Simulation summary

Within vdW-DF-cx, a (10-10) slab of Sn2Al3RuSc3 in P-62m (film thickness 12.0 Å) is found to have a near-Fermi-level density of states (DOS, window half-width ≈ 0.2 eV) of 0.491 states/eV per atom.
Within PBEsol, a (110) surface slab of Ni4Pd (slab thickness ca. 9 Å, Miller indices {100} in the underlying cubic lattice, Fe substitution at the outermost Pd positions) is found to have a near-Fermi-level density of states (DOS, window half-width ≈ 0.2 eV) of 1.470 states/eV per atom, a spin polarisation near the Fermi level of -78.15 % and a maximum spin magnetic moment on a single atom of 3.172 μ_B.
A (100) slab of VTi2WO8 in Cmmm (film thickness 9.8 Å) was studied in PBEsol (remark: not the ground state), where its near-Fermi-level density of states (DOS, window half-width ≈ 0.2 eV) equals 0.322 states/eV per atom, its spin polarisation near the Fermi level equals 49.18 % and its maximum spin magnetic moment on a single atom equals 1.561 μ_B.
Within r2SCAN, a (110) slab of Zn5Pd4Zr in P4/mmm (film thickness 6.5 Å) (remark: doubtful) is found to have a near-Fermi-level density of states (DOS, window half-width ≈ 0.2 eV) of 0.373 states/eV per atom.
Within MS0, InRh3 in I4/mmm is found to have a near-Fermi-level density of states (DOS, window half-width ≈ 0.2 eV) of 0.703 states/eV per atom and a ⟨vF⟩ of 2.388 10⁵ m/s.
Within HSE06, Ga4Rh5Mo in P4/mmm is found to have a near-Fermi-level density of states (DOS, window half-width ≈ 0.2 eV) of 0.327 states/eV per atom.
Within HSE12s, a (010) surface slab of ZrAuInTe3 (around 8 Å in thickness, indices relative to the ordered structure's axes, outermost In exchanged for Tl) is found to have a near-Fermi-level density of states (DOS, window half-width ≈ 0.2 eV) of 0.065 states/eV per atom.
Within HSE06, Ga2Ti2Mg in P4/mbm is found to have a near-Fermi-level density of states (DOS, window half-width ≈ 0.2 eV) of 0.308 states/eV per atom.
Within HSE06, a (10-10) slab of IrSc3O in R-3c (film thickness 5.3 Å) is found to have a near-Fermi-level density of states (DOS, window half-width ≈ 0.2 eV) of 0.499 states/eV per atom.
A (100) slab of Au6La5Ca in Immm (film thickness 7.9 Å) was studied in PBEsol, where its near-Fermi-level density of states (DOS, window half-width ≈ 0.2 eV) equals 0.853 states/eV per atom.
ZnCuAuRh in F-43m was studied in HSE12s, where its near-Fermi-level density of states (DOS, window half-width ≈ 0.2 eV) equals 0.146 states/eV per atom.
A (11-20) film of CaNbB4 (about 8 Å thick, with Ba for the outermost Ca) was studied in r2SCAN, where its near-Fermi-level density of states (DOS, window half-width ≈ 0.2 eV) equals 0.364 states/eV per atom.
A (111) slab of Ag3Te in Pm-3m (film thickness 9.8 Å) was studied in HSE06, where its near-Fermi-level density of states (DOS, window half-width ≈ 0.2 eV) equals 0.171 states/eV per atom.
The (100) surface of BaCu2Sb2 in P4/nmm (4.6 Å film) was studied in r2SCAN+SOC, where its near-Fermi-level density of states (DOS, window half-width ≈ 0.2 eV) equals 0.399 states/eV per atom.
A (010) slab of Zn2Ca3Ge4 in C2/m (film thickness 8.4 Å) was studied in r2SCAN, where its near-Fermi-level density of states (DOS, window half-width ≈ 0.2 eV) equals 0.320 states/eV per atom.
A (010) slab of TiSiGe in Fdd2 (film thickness 4.3 Å) was studied in r2SCAN, where its near-Fermi-level density of states (DOS, window half-width ≈ 0.2 eV) equals 0.674 states/eV per atom.